Simulation summary

Task: estimate the DFT (r2SCAN) result for a single quintuple layer of In2SSe2 in the α-In2Se3 type with S-In-Se-In-Se atomic sheets from the bottom (the polar form is the one with its fourfold metal below, in a form that is polar, but stacked as AbBaC, on its own relaxed lattice) (remark: not checked against measurements).
Answer: energy relative to the polar form 2.88 meV per 5-atom cell

Task: estimate the DFT (r2SCAN) result for an α-In2Se3-type monolayer of AlInSe2Te (Se-Al-Te-In-Se from the bottom) (the polar form is the one with its fourfold metal below, in a form with the polarity reversed, on its own relaxed lattice) (remark: not checked against measurements).
Answer: energy relative to the polar form -30.00 meV per 5-atom cell

Q: What does DFT (r2SCAN) give for a 2D Al2O3 monolayer of the α-In2Se3 structure type (in a form with sixfold metals and the middle anion centred (AbCaB), on the polar form's lattice) (remark: not checked against measurements)?
A: The energy relative to the polar form is 49.75 meV per 5-atom cell.

Task: estimate the DFT (r2SCAN) result for an α-In2Se3-type monolayer of GaInS3 (S-Ga-S-In-S from the bottom) (the polar form is the one with its fourfold metal below, in the reversed form with its fourfold metal above, on the polar form's lattice) (remark: not checked against measurements).
Answer: energy relative to the polar form 566.00 meV per 5-atom cell and electrostatic potential step (vacuum above minus below) 1.364 V

Task: estimate the DFT (LDA) result for an α-In2Se3-type monolayer of AlGaS2Se with S-Al-Se-Ga-S stacking from the bottom (the polar form is the one with its fourfold metal below, in a form with sixfold metals and the middle anion centred (AbCaB), on its own relaxed lattice) (remark: not checked against measurements).
Answer: energy relative to the polar form -161.19 meV per 5-atom cell

Task: estimate the DFT (PBEsol) result for a 2D Ga2S3 monolayer of the α-In2Se3 structure type (in a form with both metals fourfold, on the polar form's lattice) (remark: not checked against measurements).
Answer: energy relative to the polar form 119.91 meV per 5-atom cell

Task: estimate the DFT (PBEsol) result for a 2D Ga2Se3 monolayer of the α-In2Se3 structure type (in a form with sixfold metals and the middle anion off-centre, on its own relaxed lattice) (remark: not checked against measurements).
Answer: energy relative to the polar form 111.77 meV per 5-atom cell

Q: What does DFT (r2SCAN) give for an α-In2Se3-type monolayer of AlInSe3 (Se-Al-Se-In-Se from the bottom) (the polar form is the one with its fourfold metal below, in the reversed form with its fourfold metal above, on the polar form's lattice) (remark: not checked against measurements)?
A: The energy relative to the polar form is 199.40 meV per 5-atom cell and the electrostatic potential step (vacuum above minus below) is 1.549 V.

Q: What does DFT (PBEsol) give for a 2D In2Te3 monolayer of the α-In2Se3 structure type (in a form with sixfold metals and the middle anion centred (AbCaB), on the polar form's lattice) (remark: not checked against measurements; the gap closes away from the polar form, so it's sensitive to the k-mesh)?
A: The energy relative to the polar form is 126.34 meV per 5-atom cell.

Task: estimate the DFT (r2SCAN) result for an α-In2Se3-type monolayer of GaInSeTe2 (Te-Ga-Se-In-Te from the bottom) (the polar form is the one with its fourfold metal below, in a form with sixfold metals and the middle anion centred (AbCaB), on its own relaxed lattice) (remark: not checked against measurements; the gap closes away from the polar form, so it's sensitive to the k-mesh).
Answer: energy relative to the polar form 736.95 meV per 5-atom cell

Task: estimate the HSE06 on r2SCAN+rVV10 geometries result for a 2D Al2Te3 monolayer of the α-In2Se3 structure type (in a form with sixfold metals and the middle anion centred (AbCaB), on the polar form's lattice) (remark: not checked against measurements).
Answer: energy relative to the polar form 383.88 meV per 5-atom cell

Q: What does DFT (LDA) give for an α-In2Se3-type monolayer of GaInS2Se with S-Ga-Se-In-S stacking from the bottom (the polar form is the one with its fourfold metal below, in a form with the polarity reversed, on its own relaxed lattice) (remark: not checked against measurements)?
A: The energy relative to the polar form is 302.28 meV per 5-atom cell.